OFR2 run on Ta5VSn2 (P-4m2) finished: density of electronic states g(E) within roughly 0.4 eV on either side of the Fermi level = 1.069 states/eV per atom
N12 run on Sc2HfIr2 (P-3m1), neutral B in an interstitial position, 45-atom host supercell finished: density of electronic states g(E) within roughly 0.4 eV on either side of the Fermi level = 0.618 states/eV per atom
r²SCAN run on Al8N4As3P (Cm) finished: density of electronic states g(E) within roughly 0.4 eV on either side of the Fermi level = 0.040 states/eV per atom, Al2NP–Al2NAs mixing energy (Pmn21 endmembers as reference) = 2.463 meV per atom
r²SCAN run on Mg3Co4Si4 (I-43m) finished: density of electronic states g(E) within roughly 0.4 eV on either side of the Fermi level = 0.406 states/eV per atom
GGA-PBEsol run on Cs4TlBi3 (Pmm2), neutral F interstitial, 32-atom cell finished: density of electronic states g(E) within roughly 0.4 eV on either side of the Fermi level = 0.432 states/eV per atom
r2SCAN+D3(BJ) run on BiTeSe4 (P-1), Pb dopant on a Bi site, 1-in-6 replacement finished: density of electronic states g(E) within roughly 0.4 eV on either side of the Fermi level = 0.436 states/eV per atom
r2SCAN+SOC run on LaRuSn (C2/m) finished: density of electronic states g(E) within roughly 0.4 eV on either side of the Fermi level = 0.462 states/eV per atom
DFT-LDA run on Cu14ZnIn (P4/mmm), neutral Cu monovacancy (site 1 of 5), 32-atom host supercell finished: density of electronic states g(E) within roughly 0.4 eV on either side of the Fermi level = 0.297 states/eV per atom